First-principles data

| Formula | Case | Method | Average outward relaxation of the first-neighbor shell around the defect [Å] | Displacement d$_{max}$ of the most displaced host atom [Å] |
|---|---|---|---|---|
| B2 cobalt monoaluminide | neutral Va$_\text{Co}$, 32-atom simulation cell | PBE | -0.062 | 0.062 |